Simulation summary

According to PBEsol ΔSCF on r2SCAN geometries, the complex formed by Ti at the Al position and Be at the Al position in AlN (charge 0, atom: Ti with 4 N at 1.88 to 1.97 Å, part of the defect) (remark: such values missed their lab check, which had only other elements) has a core-level Ti 2p binding-energy shift (relative to Ti on Al's site at charge +1) of -0.62 eV. At the LAK ΔSCF on r2SCAN geometries level, a Ti atom (bonded to 5 N at 1.98 to 2.17 Å and 1 F at 2.03 Å; bonded to the added F; in the electrode's outer plane) at interstitial F (1.7 Å into the amorphous HfO2 from the electrode's outer plane) in a stack of metal-insulator-metal stack (amorphous HfO₂, TiN(001) electrodes) (remark: atoms' shifts narrowly missed their lab check; one small model of the interface; the stack has a lower, rebuilt form; includes a wider rearrangement of the stack; atoms move off their sites) shows a core-level Ti 2p binding-energy shift (relative to the same atom without the defect) of -0.06 eV.